Computed values

CeSr2N2Cl2 (I4/mmm) by r²SCAN+SOC -> valence spin splitting 0.00 meV, valence spin splitting coefficient α 0.00 eV Å, conduction spin splitting 0.00 meV, conduction spin splitting coefficient α 0.00 eV Å
wurtzite-stannite copper cadmium germanium selenide by r²SCAN+SOC -> valence spin splitting 0.00 meV, valence spin splitting coefficient α 0.25 eV Å, conduction spin splitting 0.00 meV, conduction spin splitting coefficient α 0.30 eV Å
TlHS4 (P-1) by r²SCAN+SOC -> valence spin splitting 0.00 meV, valence spin splitting coefficient α 0.00 eV Å, conduction spin splitting 0.00 meV, conduction spin splitting coefficient α 0.00 eV Å
C8H16CaO9P2 (C2/c) by r²SCAN+SOC -> valence spin splitting 0.00 meV, valence spin splitting coefficient α 0.00 eV Å, conduction spin splitting 0.00 meV, conduction spin splitting coefficient α 0.00 eV Å
CaCd3F8 (Pm-3m) by r²SCAN+SOC -> valence spin splitting 0.00 meV, valence spin splitting coefficient α 0.00 eV Å, conduction spin splitting 0.00 meV, conduction spin splitting coefficient α 0.00 eV Å
Ag4K2Se3 (C2/m) by r²SCAN+SOC -> valence spin splitting 0.00 meV, valence spin splitting coefficient α 0.00 eV Å, conduction spin splitting 0.00 meV, conduction spin splitting coefficient α 0.00 eV Å
K2LiPaS4 (P2/m) by r²SCAN+SOC -> valence spin splitting 0.00 meV, valence spin splitting coefficient α 0.00 eV Å, conduction spin splitting 0.00 meV, conduction spin splitting coefficient α 0.00 eV Å
NaSr3Be3(BO3)3F4 (R3m) by r²SCAN+SOC -> valence spin splitting 0.00 meV, conduction spin splitting 0.00 meV